Computed values

Task: estimate the r²SCAN result for an oxygen–hafnium divacancy in monoclinic HfO₂ (3-fold Hf-coordinated O site, mean distance 2.08 Å, total magnetic moment 0 μB for q = 0 and 1 μB for q = -1, metastable configuration for q = 0) (remark: one charge is never the lowest (negative U); from an extrapolated curve; such values missed their lab check).
Answer: energy released on relaxing charge state 0 from the equilibrium geometry of charge state -1 to its own 2.60 eV and energy released on relaxing charge state -1 from the equilibrium geometry of charge state 0 to its own 4.35 eV

Task: estimate the rev-vdW-DF2 result for the band of the N-C stretch of CH2 bonded to C and N (mixed with the rock of CH3 bonded to C; the 2nd highest in wavenumber of 4 such; one mode per cell) at the reacting site after the step Hf(NEtMe)4 → Hf(NEtMe)3* + NEtMe* on bare beta-Si₃N₄ (0001) (in-plane cell area of 1.5 nm²) (remark: such values missed their lab check in r2SCAN+rVV10; the product may have lower forms).
Answer: harmonic vibrational frequency 1003 cm-1

Task: estimate the rev-vdW-DF2//r2SCAN+rVV10 result for Ta(NtBu)(NEt2)3 adsorbed on bare rutile TiO2(110) (coverage 0.65 per nm², intact) (remark: not checked against measurements; depends on the slab's thickness; at best metastable, as a reacted form is lower in r2SCAN+rVV10).
Answer: adsorption energy E_ads (negative = exothermic) -1.20 eV

Task: estimate the PBE0-D3(BJ)/SMD//B3LYP-D4 result for aqueous Sc-N scission with HF as the etching species (Sc(OH)F(H₂O)-NHSc(OH)₂(H₂O) cluster for ScN) (3 additional explicit water molecules, 1 M etchant, pathway in which the metal first binds the incoming group) (remark: this method missed its lab check; the change with temperature is unreliable; the metal has fewer neighbors than in many solids, so may react far more easily than its film; the metal may hold too few waters; ωB97M-V's barriers on metals are below measured ones; forms with a further bridge, which can be much lower, were left out).
Answer: log10 k (Eyring, per bond, k in s⁻¹, 80 °C, 1 M etchant) 6.3

Q: What does r2SCAN with semicore states give for an In atom (bonded to 5 O at 2.08 to 2.36 Å) in amorphous multicomponent oxide with In, Ga and Zn cations in a mole ratio of 1:3:6 (pristine, quenched model 6) (remark: such values missed their lab check, which had only other elements; a learned potential made the glass)?
A: The QCC C_Q for In-115 is 297 MHz.

Q: What does harmonic transition-state theory on RPBE//rev-vdW-DF2 give for the reaction MoCp2Cl2* → MoCp2Cl* + Cl* on Mo(110) precovered with 1.7 (Cp) per nm² (in-plane cell area 1.75 nm²) (remark: an adsorbed state may be short-lived; the path may rise further; only an estimate, as no saddle converged; may be too fast, as any rise to the separated fragments isn't counted; further bonds break past the saddle)?
A: The lg(k_fwd/s⁻¹) at 200 °C is 7.2, the lg(k_fwd/s⁻¹) at 300 °C is 8.2 and the lg(k_fwd/s⁻¹) at 400 °C is 8.9.

Task: estimate the DD-RSH-CAM result for In incorporated on the La sublattice in A-type La₂O₃ (remark: this charge state isn't settled).
Answer: d_NN(In–O) at q = +4 2.12 Å, In off-site displacement, q = +4 0.68 Å, d_NN(In–O) at q = +3 2.16 Å and In off-site displacement, q = +3 0.52 Å

Task: estimate the HSEsol result for a pair made of Si incorporated on the Ge sublattice and Ga incorporated on the Ge sublattice in rutile GeO₂ (lowest-energy configuration for each charge state) (remark: the supercell may bias an open shell's anisotropy; not checked against measurements).
Answer: lowest principal value of the elastic dipole tensor for q = +1, E_F = E_VBM (positive = expansive) -5.6 eV, intermediate principal value of the elastic dipole tensor (positive = expansive) for charge state +1, Fermi level at the VBM 0.2 eV and maximum principal elastic dipole, charge +1, E_F − E_VBM = 0 (positive for expansion) 7.4 eV